| Crystal | System | Functional | Remark | Result |
|---|---|---|---|---|
| Al(iPr-amd)(CH3)2 adsorbed on Al-terminated θ-CuAl2(001) | iPr-amd: N,N'-diisopropylacetamidinate | rev-vdW-DF2 | this method missed its lab check | adsorption energy (negative if bound) -0.99 eV; formation energy (against Al(s), CH4(g), NH3(g) and H2(g)) 5.68 eV |
| clean Mo(110) surface | reaction Mo(CO)6 → Mo(CO)5* + CO* at a full inhibitor layer of 1,3-dimethylimidazol-2-ylidene (bound by IMe → C5H7N2* + ½ H2; 2.6 per nm²), lateral cell area: 1.54 nm² | r2SCAN+rVV10 | not checked against measurements; the inhibitors move aside, over an unknown barrier | reaction energy (from the separated reactants to the adsorbed products) -1.32 eV |
| ScF3(100) at its fivefold site | ligand transfer F* + SiCl2(CH3)2 → Cl* + SiFCl(CH3)2, which hands Cl to a top Sc atom (originally bonded to 5 F), lateral cell area of 1.62 nm² | HSE06-D3(BJ)//r2SCAN+rVV10 | r2SCAN+rVV10 missed its lab check on barriers | activation barrier (from the adsorbed state) 0.69 eV; transition-state energy (relative to the separated reactants) -0.29 eV; reverse barrier (from the adsorbed products) 0.81 eV; overall barrier (largest rise from any state to a later one, desorption included) 0.77 eV |
| amorphous In-Ga-Zn-O (In:Ga:Zn = 1:3:6) | In atom (bonded to 5 O; 2.73 Å from the defect) at interstitial H (charge -1; as H on metal; nearest metals Zn at 1.7 Å, In at 1.8 Å, In at 2.7 Å, Zn at 3.3 Å and In at 3.4 Å) | HSE06 on r2SCAN geometries | such values missed their lab check, which had only other elements; a learned potential made the glass; usually not the lowest form at this charge | quadrupole coupling C_Q of ¹¹⁵In 200 MHz |